{"formula": "Eu4 O1 Sb2", "sg": "I4/mmm", "xc": "r2SCAN meta-GGA", "V/N [A^3/atom]": 28.3}
{"formula": "Al2 B2 Ga1 P5", "sg": "Cm", "xc": "vdW-DF3-opt1", "V/N [A^3/atom]": 16.5}